| formula | symmetry | case | functional | remark | result |
|---|---|---|---|---|---|
| Hf3Ni4Ti3Zn2 | I4/mmm | - | PET-OMat-S (machine-learned potential) | doubtful: the cell and its end members may not have kept one structure | alloy formation enthalpy from the P4/mmm parent compounds Ti3Ni2Zn and Hf3Ni2Zn 8.842 meV atom⁻¹ |
| BrSbSe | P3m1 | - | HSE06+D3 | - | second-order elastic constant C44 5.47 GPa; Voigt-Reuss-Hill Poisson ratio ν_VRH 0.269 |
| NiCu2Al2 | R-3m | Li substituting for Ni, 1 in 7 | DFT (r2SCAN) | - | unit cell dimension a 2.691 Å; c lattice constant 30.88 Å; average distance from the dopant site to its 12 nearest neighbors 2.645 Å; relative variation of the volume per atom 0.881 % |
| NiPo | P63/mmc | - | DFT-LDA | - | lowest ω_opt(Γ) (< 0 if imaginary) 93.87 cm⁻¹ |